Computed values

Hf₃In₂ intermetallic [R3̄m, #166]
functional: GGA-PBEsol
D(E) averaged from about 0.2 eV below to about 0.2 eV above EF: 0.974 states/eV per atom

LiNbFeSn [F-43m], -0.5% biaxial strain in the (001) plane
functional: LDA (VWN)
calculated Eg^dir: 1.289 eV